DFT results

ωB97X-D3(BJ) predicts that gaseous YCp3⁺ (doublet, cation of: tris(cyclopentadienyl)yttrium) has a smallest yttrium–carbon internuclear separation (central atom to ligand) of 2.622 Å, a longest Y(center)–C(ligand) distance of 2.647 Å, a smallest Cp-Y-Cp angle of 120 degrees and a largest Cp-Y-Cp angle of 121 degrees.
PBE0-D3(BJ) predicts that gaseous YCp2F has a shortest Y-C bond length (center to ligand) of 2.626 Å, a longest center-to-ligand Y-C distance of 2.647 Å, an Y-L bond length (L bound through F) of 2.009 Å, a partial charge on the central Y from IAO population analysis of 1.41 e and a QTAIM atomic charge q(Y) at the central atom of 2.07 e.
ωB97X-D3(BJ) predicts that gaseous Y(EtCp)3⁻ (doublet, anion of: tris(ethylcyclopentadienyl)yttrium) (remark: more diffuse functions might bind the anion more) has a smallest yttrium–carbon internuclear separation (central atom to ligand) of 2.684 Å, a longest Y(center)–C(ligand) distance of 2.710 Å and a EtCp-Y-EtCp angle of 120 degrees.
PBE0-D3(BJ) predicts that gaseous Y(MeCp)3 has a shortest Y-C bond length (center to ligand) of 2.645 Å, a longest center-to-ligand Y-C distance of 2.708 Å, a partial charge on the central Y from IAO population analysis of 1.24 e and a QTAIM atomic charge q(Y) at the central atom of 1.94 e.